DFT results

Si vacancy near the Si4O5N2/Si(001) interface, 0.6 Å inside Si, measured from interface 2, 2 O + 2 Si bonded by HSE06 hybrid DFT (remark: one site in one model; a nearby site is lower; a lower state of another sort isn't counted; the defect moves or rebonds away from this site; includes a wider rearrangement of the stack; its rebonding leaves an atom further out short of a bond; this method missed its lab check) => thermodynamic charge-state transition energy (0/-2) from the top of the silicon valence band 1.05 eV, E_C − E_t (0/-2, Si) 0.08 eV, (0/-2) charge transition level above the VBM of amorphous Si4O5N2 3.26 eV, separation between the amorphous Si4O5N2 conduction-band edge and the 0/-2 trap level, E_C − E_t 2.74 eV
interstitial B near the interface of HfO2/SiO2 on Si(001) (model 2), 0.0 Å into the amorphous SiO2 from interface 3, the second interface of SiO2 with HfO2, bonded to 2 O at charge +3, bonded to 2 Hf + 1 O at charge -1 by TASK (remark: one site in one model; one charge is only metastable; includes a wider rearrangement of the stack; the defect moves or rebonds away from this site; not converged with the cell's size; its depth differs with its charge; the same calculation in HSE06 missed its lab check) => thermodynamic charge-state transition energy (+3/+1) from the top of the silicon valence band -0.82 eV, thermodynamic charge-state transition energy (+2/+1) from the top of the silicon valence band -1.40 eV, thermodynamic charge-state transition energy (+1/0) from the top of the silicon valence band 2.68 eV, thermodynamic charge-state transition energy (+1/-1) from the top of the silicon valence band 1.97 eV